Simulation summary

We ran DFT-r2SCAN on Tl₄P₂O₇ (P3̄m1) and found that its bulk modulus is 42 GPa.

We ran the study of a defect (r2SCAN, against HSE06's band edges) on Al-site Mn in ordered CuAlSe₁.₅S₀.₅ (C2) and found that its defect's formation energy in mid-gap, under the growth that favours it is -0.22 eV.

We ran r2SCAN+rVV10 on a neutral Cd vacancy in MgCdZn2Te4 (I-42m) (Cd-rich) and found that its defect formation energy is 2.9 eV.

When Mn₄FeGa (Cm) is calculated with DFT-r2SCAN, the volume is 14 Å³/atom.

When ZnInAsSe (R3m) is calculated with HSE06 with spin-orbit coupling, the excess of the least direct gap over the band gap by HSE06 with spin-orbit coupling is 0.00 eV and the narrowing of HSE06's band gap by spin-orbit coupling is 0.14 eV.

We ran DFT-r2SCAN on Ba₂CuO₂Br (R3̄m) and found that its density is 4.77 g/cm³, its energy above competing phases is -33 meV/atom and its cohesive energy is 4.75 eV/atom.

We ran r2SCAN+rVV10 on In₂SbTe (I4₁/amd) and found that its bulk modulus is 55 GPa.

When ordered In₀.₅GaAl₀.₅O₃ (Cm) is calculated with r2SCAN+rVV10, the net moment is 0.0 μB/atom.

When a neutral O vacancy in Ca₃Fe₂Re₂O₁₂ (P1) is calculated with DFT-r2SCAN, the change of the net moment by a vacancy is -2 μB.

When Hf₂NiAsP (P6₃/mmc) is calculated with DFT-r2SCAN, the energy of formation is -1.1 eV/atom.

We ran DFT-r2SCAN on Nb₃SeS₃ (P6₃/m) and found that its bulk modulus is 85 GPa.

When LaScGe (I4/mmm) (along: 0 0 1) is calculated with DFT-r2SCAN, the ideal tensile strength is 5.6 GPa and the tensile strain at the peak stress is 12 %.

When a dilute Fe impurity in Co₃Pd (P6₃/mmc) is calculated with DFT-r2SCAN, the heat of solution of Fe is -0.10 eV, the heat of solution of Fe at saturation is 0.54 eV and the change of volume by one atom of Fe is 1.4 Å³.

When Nb₂PtS₇ (C2/m) is calculated with r2SCAN+D4, the density is 5.08 g/cm³, the energy above competing phases is 56 meV/atom and the states at Fermi level is 0.11 per eV per atom.

We ran DFT-HSE06 on SrSn3Te4 (R-3m) and found that its calculated band gap is 0.8 eV.

We ran r2SCAN+rVV10 on the (110) Heusler Fe₂VAl surface (non-spin-polarized) and found that its surface energy is 3.6 J/m2.